Relaxed structures from a DFT study of a recoiling N atom in GaN (P63mc); wurtzite structure, bonded to 4 Ga, 192-atom cell at 0 K, 10° from pointing at a bonded neighbour, on a line that passes 0.3 Å from the Ga atom 1.9 Å ahead

They can include metastable forms, forms that only their symmetry keeps from distorting, and reference structures, such as a clean host or a free molecule. Many lattices were held, and may come from another functional. Learned potentials proposed many of the starting structures, and made any amorphous part.

A supercell after a recoil (96 Ga and 96 N atoms), relaxed in r2SCAN:
192
Lattice="4.7818 8.2823 -10.3832 -4.7818 -8.2823 -10.3832 -4.7818 13.8038 0" pbc="T T T"
N 0.015 1.873 -18.874
N -1.566 4.614 -18.883
N -3.203 7.363 -18.872
N -4.786 10.134 -18.894
N -3.189 12.892 -18.898
Ga -1.589 0.922 -18.243
Ga 0.009 3.699 -18.233
Ga -1.614 6.456 -18.236
Ga -3.202 9.211 -18.245
Ga -4.777 11.969 -18.246
N -1.581 0.923 -16.287
N -3.138 3.675 -16.292
N 0.035 3.699 -16.295
N -4.796 6.442 -16.275
N -1.652 6.445 -16.287
N -6.378 9.212 -16.287
N -3.204 9.212 -16.284
N -0.029 9.218 -16.277
N -4.783 11.969 -16.286
N -1.601 11.976 -16.286
N -3.186 14.727 -16.292
Ga 0.01 1.85 -15.655
Ga -1.59 -0.918 -15.647
Ga -3.18 1.837 -15.649
Ga -4.712 4.601 -15.634
Ga -1.576 4.613 -15.645
Ga 1.616 4.64 -15.625
Ga -3.22 7.375 -15.642
Ga -0.097 7.381 -15.628
Ga -4.79 10.132 -15.644
Ga -1.615 10.137 -15.643
Ga -3.191 12.886 -15.647
N -3.194 -3.679 -13.691
N -4.785 -0.917 -13.687
N -1.598 -0.914 -13.685
N -3.186 1.847 -13.694
N 0.005 1.856 -13.702
N -4.743 4.611 -13.678
N -1.578 4.61 -13.692
N 1.605 4.608 -13.677
N -6.364 7.394 -13.68
N -3.192 7.372 -13.686
N -0.018 7.37 -13.68
N -4.783 10.135 -13.685
N -1.599 10.13 -13.689
N 1.579 10.141 -13.675
N -3.19 12.885 -13.692
N -0.003 12.894 -13.688
N -1.606 15.634 -13.687
Ga -3.199 -1.839 -13.069
Ga -1.587 0.938 -13.067
Ga -6.376 9.223 -13.058
Ga -3.188 9.209 -13.051
Ga -4.778 11.972 -13.052
Ga -1.59 11.969 -13.053
Ga -3.192 14.723 -13.054
Ga -4.775 0.925 -13.047
Ga -6.315 3.675 -12.989
Ga -3.167 3.685 -13.046
Ga 0.009 3.694 -13.045
Ga -7.943 6.478 -12.999
Ga -4.782 6.452 -13.045
Ga -1.602 6.45 -13.042
Ga 1.591 6.452 -13.042
Ga -0.006 9.209 -13.042
Ga -0.005 14.733 -13.045
Ga -1.614 17.456 -12.989
N 0.006 20.253 -11.186
N -4.779 -4.593 -11.077
N -6.38 -1.836 -11.087
N -3.209 -1.845 -11.101
N -4.775 0.922 -11.09
N -1.595 0.949 -11.119
N -3.184 3.694 -11.09
N 0 3.69 -11.09
N -7.962 6.472 -11.051
N -4.786 6.46 -11.085
N -1.595 6.451 -11.088
N 1.594 6.45 -11.089
N -6.381 9.224 -11.077
N -3.184 9.21 -11.099
N -0.001 9.208 -11.088
N 3.192 9.21 -11.09
N -4.785 11.978 -11.098
N -1.585 11.965 -11.1
N 1.598 11.967 -11.086
N -3.19 14.733 -11.1
N -0.006 14.732 -11.088
N -6.348 3.676 -11.047
N -1.609 17.481 -11.047
Ga -3.191 -3.672 -10.492
Ga -4.795 -0.91 -10.451
Ga -1.616 -0.89 -10.519
Ga 0.003 1.849 -10.454
Ga -3.188 1.855 -10.453
Ga -7.983 4.594 -10.498
Ga -1.592 4.61 -10.45
Ga 3.223 7.347 -10.485
Ga -3.186 7.372 -10.45
Ga -4.766 10.135 -10.468
Ga -1.591 10.129 -10.451
Ga 1.596 10.119 -10.454
Ga -3.172 12.896 -10.469
Ga 0.004 12.892 -10.454
Ga 0.005 18.438 -10.489
Ga -4.782 -6.44 -10.448
Ga -6.367 1.841 -10.427
Ga -4.772 4.619 -10.44
Ga 1.588 4.614 -10.439
Ga -6.371 7.381 -10.435
Ga 0.004 7.369 -10.448
Ga -1.6 15.645 -10.431
Ga 1.585 15.647 -10.441
N -1.687 -0.883 -8.603
N -4.796 -0.93 -8.501
N -6.376 1.841 -8.477
N -0.005 1.827 -8.495
N -3.209 1.863 -8.501
N -4.789 4.633 -8.487
N -1.595 4.603 -8.494
N 1.583 4.607 -8.485
N -6.384 7.414 -8.479
N -3.182 7.369 -8.499
N 0.003 7.367 -8.494
N 3.196 7.37 -8.509
N -4.777 10.13 -8.527
N -1.592 10.126 -8.495
N 1.6 10.125 -8.497
N -3.165 12.878 -8.524
N 0.019 12.886 -8.501
N -1.609 15.639 -8.478
Ga -4.837 12.021 -7.999
Ga -3.195 -1.822 -7.851
Ga -1.615 0.936 -7.854
Ga -6.377 3.693 -7.863
Ga -3.198 3.701 -7.854
Ga -0.006 3.672 -7.853
Ga -7.962 6.442 -7.865
Ga -1.588 6.445 -7.855
Ga 1.599 6.449 -7.857
Ga -1.58 11.966 -7.854
Ga 1.604 11.96 -7.86
Ga -1.596 17.493 -7.866
Ga -4.782 0.927 -7.846
Ga -4.775 6.47 -7.848
Ga -6.338 9.247 -7.822
Ga -3.178 9.206 -7.847
Ga 0.002 9.204 -7.85
Ga -3.201 14.696 -7.836
Ga -0.013 14.723 -7.848
N -5.283 12.205 -6.248
N -3.35 -1.836 -5.921
N -1.682 1.043 -5.909
N -3.213 3.732 -5.901
N 0.004 3.66 -5.895
N -1.566 6.413 -5.901
N 1.6 6.444 -5.899
N -4.786 6.465 -5.896
N -3.124 9.117 -5.907
N -6.36 9.22 -5.882
N 0.013 9.199 -5.897
N -1.476 11.955 -5.909
N -3.183 14.704 -5.879
Ga -1.822 -0.788 -5.291
Ga -0.015 1.807 -5.259
Ga -4.798 4.63 -5.263
Ga -1.585 4.584 -5.26
Ga 1.586 4.598 -5.272
Ga -6.386 7.366 -5.257
Ga 0.006 7.365 -5.262
Ga -1.588 10.126 -5.255
Ga -1.601 15.66 -5.26
Ga -3.247 1.912 -5.244
Ga -3.152 7.311 -5.247
N -4.398 11.76 -5.199
Ga -4.696 9.939 -5.129
Ga -2.966 12.921 -5.128
N -1.65 -0.887 -3.349
N 0.007 1.832 -3.294
N -1.59 4.594 -3.298
N -3.173 7.34 -3.293
N -1.59 10.126 -3.292
N -4.779 9.991 -3.183
N -3.056 12.948 -3.177
Ga -4.753 11.956 -2.942
Ga -1.599 0.924 -2.665
Ga -3.195 3.692 -2.659
Ga -0.002 3.671 -2.679
Ga -1.588 6.435 -2.658
Ga -3.157 9.173 -2.609
N -3.167 9.198 -0.667
Ga -1.599 4.613 -0.074

A supercell after a recoil (96 Ga and 96 N atoms), relaxed in r2SCAN:
192
Lattice="4.7818 8.2823 -10.3832 -4.7818 -8.2823 -10.3832 -4.7818 13.8038 0" pbc="T T T"
N 0.02 1.869 -18.854
N -1.565 4.609 -18.871
N -3.177 7.36 -18.874
N -4.772 10.129 -18.894
N -3.184 12.873 -18.896
Ga -1.592 0.92 -18.236
Ga 0.015 3.696 -18.222
Ga -1.586 6.452 -18.228
Ga -3.19 9.206 -18.24
Ga -4.775 11.963 -18.243
N -1.588 0.928 -16.28
N -3.17 3.685 -16.278
N 0.026 3.707 -16.284
N -4.771 6.449 -16.277
N -1.588 6.449 -16.278
N -6.357 9.245 -16.284
N -3.188 9.206 -16.281
N 0.001 9.206 -16.274
N -4.784 11.963 -16.284
N -1.595 11.956 -16.285
N -3.215 14.68 -16.289
Ga 0.009 1.846 -15.65
Ga -1.587 -0.915 -15.643
Ga -3.186 1.841 -15.64
Ga -4.76 4.605 -15.633
Ga -1.585 4.613 -15.638
Ga 1.632 4.618 -15.621
Ga -6.337 7.422 -15.641
Ga -3.185 7.369 -15.64
Ga -0.009 7.371 -15.622
Ga -4.771 10.138 -15.639
Ga -1.595 10.122 -15.642
Ga -3.194 12.861 -15.642
Ga -1.631 15.568 -15.633
N -3.187 -3.671 -13.683
N -4.774 -0.919 -13.677
N -1.588 -0.917 -13.681
N -3.181 1.84 -13.683
N 0.008 1.85 -13.695
N -4.746 4.607 -13.678
N -1.577 4.604 -13.686
N 1.605 4.617 -13.673
N -6.354 7.394 -13.679
N -3.186 7.364 -13.687
N -0.016 7.366 -13.673
N -4.773 10.132 -13.679
N -1.59 10.125 -13.689
N 1.579 10.154 -13.672
N -3.182 12.881 -13.686
N -0.003 12.891 -13.683
N -1.597 15.636 -13.682
Ga -3.183 -1.835 -13.05
Ga -1.583 0.929 -13.054
Ga -6.373 9.22 -13.058
Ga -3.177 9.202 -13.052
Ga -4.776 0.922 -13.042
Ga -6.321 3.682 -12.993
Ga -3.168 3.681 -13.046
Ga 0.015 3.69 -13.043
Ga -4.777 6.447 -13.044
Ga -1.598 6.446 -13.04
Ga 1.565 6.449 -12.983
Ga -7.941 6.49 -12.987
Ga 0.002 9.207 -13.036
Ga -4.771 11.97 -13.045
Ga -1.587 11.962 -13.046
Ga -3.187 14.723 -13.048
Ga -0.001 14.728 -13.041
Ga -1.586 17.489 -13.04
N 0.01 20.247 -11.186
N -4.773 -4.589 -11.063
N -6.368 -1.835 -11.076
N -3.182 -1.845 -11.072
N -4.772 0.914 -11.084
N -1.586 0.925 -11.099
N -3.175 3.681 -11.087
N 0.007 3.683 -11.088
N -4.779 6.444 -11.086
N -1.59 6.441 -11.085
N -6.391 9.2 -11.09
N -3.169 9.191 -11.107
N 0.001 9.207 -11.078
N -4.771 11.96 -11.091
N -1.585 11.963 -11.092
N 1.597 11.97 -11.072
N -3.184 14.733 -11.097
N 0.002 14.725 -11.084
N -1.589 17.492 -11.088
N -6.346 3.671 -11.049
N 1.583 6.441 -11.042
N -7.965 6.463 -11.044
N 3.193 9.23 -11.04
Ga -3.181 -3.677 -10.476
Ga -1.581 -0.91 -10.467
Ga -3.18 1.841 -10.452
Ga 0.008 1.846 -10.451
Ga -7.981 4.584 -10.493
Ga 3.225 7.348 -10.484
Ga -4.768 10.097 -10.506
Ga -3.17 12.897 -10.462
Ga -1.589 15.657 -10.451
Ga 0.011 18.44 -10.485
Ga -4.773 -6.435 -10.424
Ga -4.778 -0.916 -10.44
Ga -6.37 1.834 -10.441
Ga -4.764 4.603 -10.437
Ga -1.584 4.603 -10.447
Ga 1.599 4.601 -10.436
Ga -6.366 7.357 -10.436
Ga -3.183 7.357 -10.446
Ga -0.003 7.37 -10.43
Ga -1.595 10.127 -10.441
Ga 1.588 10.126 -10.428
Ga 0 12.888 -10.439
Ga 1.591 15.652 -10.447
N -4.795 10.037 -8.592
N -4.751 -0.945 -8.482
N -1.589 -0.916 -8.523
N -6.364 1.824 -8.486
N -3.187 1.841 -8.498
N 0.005 1.842 -8.494
N -4.779 4.607 -8.485
N -1.586 4.597 -8.491
N 1.597 4.604 -8.481
N -3.18 7.347 -8.495
N -6.388 7.368 -8.489
N -0.002 7.37 -8.477
N 3.202 7.369 -8.504
N -1.604 10.134 -8.484
N 1.592 10.128 -8.476
N -3.177 12.905 -8.516
N 0.004 12.883 -8.481
N -1.583 15.656 -8.498
Ga -4.761 11.898 -7.985
Ga -1.587 0.933 -7.851
Ga -6.372 3.677 -7.863
Ga -3.183 3.685 -7.854
Ga -7.965 6.42 -7.858
Ga 1.603 6.452 -7.856
Ga -3.178 14.735 -7.853
Ga 0.002 14.729 -7.852
Ga -1.583 17.499 -7.859
Ga -3.14 -1.807 -7.812
Ga -4.769 0.92 -7.844
Ga 0.006 3.683 -7.844
Ga -4.774 6.447 -7.845
Ga -1.587 6.436 -7.844
Ga -6.364 9.202 -7.843
Ga -3.185 9.19 -7.847
Ga -0.008 9.208 -7.839
Ga -1.613 11.976 -7.828
Ga 1.597 11.964 -7.847
N -4.83 11.415 -6.234
N -3.173 -1.818 -5.875
N -1.633 1.021 -5.906
N -3.193 3.713 -5.898
N 0.015 3.683 -5.888
N -4.785 6.429 -5.891
N -1.561 6.404 -5.89
N 1.6 6.457 -5.896
N -6.455 9.079 -5.915
N -3.115 9.077 -5.904
N -0.002 9.214 -5.885
N -1.591 11.981 -5.874
N -3.131 14.827 -5.908
Ga 0.014 1.841 -5.25
Ga -4.789 4.599 -5.256
Ga 1.599 4.617 -5.263
Ga 0.004 7.37 -5.255
Ga -4.772 9.858 -5.285
Ga -3.215 1.896 -5.248
Ga -1.576 4.582 -5.247
Ga -3.154 7.287 -5.242
Ga -1.613 10.127 -5.244
N -4.758 12.407 -5.186
Ga -1.706 -0.748 -5.125
Ga -3.03 13.058 -5.129
N 0.005 1.843 -3.28
N -1.59 4.6 -3.283
N -3.176 7.345 -3.288
N -4.774 10.061 -3.346
N -1.587 10.13 -3.288
N -1.704 -0.844 -3.179
N -3.054 12.964 -3.177
Ga -4.765 12 -2.957
Ga 0.005 3.686 -2.663
Ga -3.181 9.201 -2.658
Ga -1.612 0.968 -2.602
Ga -3.197 3.699 -2.648
Ga -1.584 6.444 -2.649
N -3.179 9.201 -0.705
Ga -1.597 4.613 -0.063
